At the transition-state theory on HSE06-D3(BJ)//r2SCAN+rVV10 level, the reaction O-H* + Hf(NMe2)4 → O-Hf(NMe2)3* + HNMe2 (Hf(NMe2)4 = tetrakis(dimethylamido)hafnium) at a full inhibitor layer of 2,2,6,6-tetramethyl-3,5-heptanedione (enol) (bound by Hthd + OH* → C11H19O2* + H2O; 1.4 per nm²) on amorphous SiO₂ film surface with an areal OH density of 4.1/nm² (1.45 nm² cell, gas at 10 Pa) (remark: not checked against measurements; from a constrained structure, not a true saddle; one patch of a glass that a learned potential made; the reference layer relaxed to a lower form; the slab has a lower form; with estimated vibrations) shows a log10 of the net rate per site in s⁻¹, ignoring competing reactions (150 °C) of -10.7, a log10 of the net rate per site in s⁻¹, ignoring competing reactions (250 °C) of -9.7 and a log10 of the net rate per site in s⁻¹, ignoring competing reactions (350 °C) of -9.0.